Calculated properties

transition-state theory on rev-vdW-DF2//r²SCAN+rVV10 run on amorphous InGaZnO4 surface bearing 6.9 OH groups per nm², tetrakis(dimethylamido)hafnium adsorbed on a full inhibitor layer of (dimethylamino)trimethylsilane (bound by SiMe3(NMe2) + H* → SiC3H9* + C2H7N; 3.4 per nm²), less one molecule per cell,, 10 Pa gas pressure, 1.16 nm² cell (remark: not checked against measurements; one patch of a glass that a learned potential made; the slab has a lower form; with estimated vibrations) finished: log10 of the equilibrium fractional coverage by the intact molecule at 250 °C, ignoring reactions = -9.5